* Cr2TaMoC4 (Pmm2): N12 average DOS within approximately ±0.2 eV of the Fermi level 0.502 states/eV per atom
* TaTiMoPd (P4mm), +3% shear strain between [100] and [001]: r2SCAN meta-GGA average DOS within approximately ±0.2 eV of the Fermi level 0.727 states/eV per atom, average Fermi velocity 3.593 10⁵ m/s, strain energy Es 2.418 meV atom⁻¹, shearing stress 1.629 GPa
* Sc4PtZnAlGa (R3m): rev-vdW-DF2 average DOS within approximately ±0.2 eV of the Fermi level 0.568 states/eV per atom
* Pt7Ni (Fm-3m), uniaxial strain ∥ [111]: -3%, transverse dimensions constant: optB86b-vdW average DOS within approximately ±0.2 eV of the Fermi level 1.605 states/eV per atom, degree of spin polarisation around EF -23.57 %, highest spin moment of any atom 0.815 μB
* Zr2WRu3Si3 (Amm2): DFT (PBEsol) average DOS within approximately ±0.2 eV of the Fermi level 0.567 states/eV per atom
* In5N3As2 (I4/mmm), at 12 GPa: HSE06 hybrid DFT average DOS within approximately ±0.2 eV of the Fermi level 0.108 states/eV per atom
* Re2MoTe6 (P-6m2): DFT-LDA average DOS within approximately ±0.2 eV of the Fermi level 0.767 states/eV per atom
* Zr2CoAs2 (P6_3/mmc): optB88-vdW average DOS within approximately ±0.2 eV of the Fermi level 0.568 states/eV per atom, highest spin moment of any atom 0.435 μB
* V4RhPt (F-43m), +1.2% isotropic strain within the (001) plane: DFT-LDA average DOS within approximately ±0.2 eV of the Fermi level 0.954 states/eV per atom
* RuPt (Pm-3m), same cell size and shape as RuAl: DFT (PBEsol) average DOS within approximately ±0.2 eV of the Fermi level 1.203 states/eV per atom, average Fermi velocity 4.564 10⁵ m/s, second-order elastic constant C11 315.1 GPa, second-order elastic constant C12 541.3 GPa, second-order elastic constant C44 285.5 GPa
* A15 V3Ge, +3.38% shear, axes [001] and [110]: r2SCAN meta-GGA average DOS within approximately ±0.2 eV of the Fermi level 1.365 states/eV per atom, strain energy Es 2.113 meV atom⁻¹, shearing stress 1.780 GPa
* KNp2Se6 (Immm): PBEsol+SOC (remark: doubtful: the average over energy may be far from the value at the Fermi level itself, and can even change the other way) average DOS within approximately ±0.2 eV of the Fermi level 1.514 states/eV per atom
* RhCo3P (Pm-3m): DFT-LDA average DOS within approximately ±0.2 eV of the Fermi level 1.738 states/eV per atom, degree of spin polarisation around EF -61.15 %, highest spin moment of any atom 1.278 μB
* O3-CoO2: DFT-LDA average DOS within approximately ±0.2 eV of the Fermi level 0.873 states/eV per atom, average Fermi velocity 1.495 10⁵ m/s, degree of spin polarisation around EF -46.92 %, highest spin moment of any atom 0.580 μB
* Pb2CGe (R3m), -0.75% [0001] uniaxial strain: WC average DOS within approximately ±0.2 eV of the Fermi level 0.232 states/eV per atom, average Fermi velocity 5.591 10⁵ m/s
* Al2B2N3As (P3m1), same cell size and shape as Ga2B2N3As: OFR2 average DOS within approximately ±0.2 eV of the Fermi level 0.184 states/eV per atom
* Ca2Pd6Ga (C2/m), -1% [100] uniaxial strain: DFT (PBEsol) average DOS within approximately ±0.2 eV of the Fermi level 0.380 states/eV per atom, strain energy Es 0.645 meV atom⁻¹, uniaxial tensile stress (negative in compression) -1.156 GPa
* NaCl-type HgSe: sX-LDA average DOS within approximately ±0.2 eV of the Fermi level 0.400 states/eV per atom, average Fermi velocity 6.312 10⁵ m/s
* USeAs (P4/nmm): DFT (PBEsol) average DOS within approximately ±0.2 eV of the Fermi level 1.948 states/eV per atom, degree of spin polarisation around EF 82.40 %, highest spin moment of any atom 1.975 μB; vs measured: ordered moment = 1.36 μB (for U, neutron diffraction)
* LaPtGaN (P4/nmm), -1.2% [100] uniaxial strain: WC average DOS within approximately ±0.2 eV of the Fermi level 0.329 states/eV per atom
* TiCu5 (F-43m), uniaxial strain ∥ [110]: +1.5%, transverse dimensions constant: HSE06 hybrid DFT average DOS within approximately ±0.2 eV of the Fermi level 0.489 states/eV per atom, strain energy Es 1.968 meV atom⁻¹, uniaxial tensile stress (negative in compression) 3.205 GPa
* CoAu2Pd (P4/mmm): TASK average DOS within approximately ±0.2 eV of the Fermi level 0.524 states/eV per atom, average Fermi velocity 4.633 10⁵ m/s, degree of spin polarisation around EF -40.44 %, highest spin moment of any atom 2.164 μB
* PuSe2 (P4/nmm): PBEsol+SOC average DOS within approximately ±0.2 eV of the Fermi level 1.992 states/eV per atom, highest spin moment of any atom 4.656 μB, maximum on-site orbital magnetic moment (absolute value) 2.472 μB
* Sc5Ag4Zn (P4/mmm): r2SCAN meta-GGA average DOS within approximately ±0.2 eV of the Fermi level 0.745 states/eV per atom
* MoWSb3 (Cm): SOGGA11 average DOS within approximately ±0.2 eV of the Fermi level 0.439 states/eV per atom
* CrSi2 (P4/mmm): PBEsol+SOC (remark: not the ground state) average DOS within approximately ±0.2 eV of the Fermi level 0.617 states/eV per atom, highest spin moment of any atom 1.426 μB, maximum on-site orbital magnetic moment (absolute value) 0.001 μB
* ScSiO (C2/m), on the lattice of LaSiO: optB88-vdW average DOS within approximately ±0.2 eV of the Fermi level 0.303 states/eV per atom
* PdCoNiAuIn6 (Pm), -3% isotropic strain within the (001) plane: DFT (PBEsol) average DOS within approximately ±0.2 eV of the Fermi level 0.365 states/eV per atom, direction-averaged in-plane stress σip (positive for tension) -5.260 GPa
* WPt5 (P4/mmm), at 16 GPa: r2SCAN meta-GGA average DOS within approximately ±0.2 eV of the Fermi level 1.064 states/eV per atom
* Ti3Pt (Cmcm): N12 average DOS within approximately ±0.2 eV of the Fermi level 1.161 states/eV per atom
* YTiGe (I4/mmm): r2SCAN meta-GGA average DOS within approximately ±0.2 eV of the Fermi level 0.440 states/eV per atom, degree of spin polarisation around EF 40.95 %, highest spin moment of any atom 1.000 μB
* Zr3In (P6_3/mmc): MS1 average DOS within approximately ±0.2 eV of the Fermi level 0.931 states/eV per atom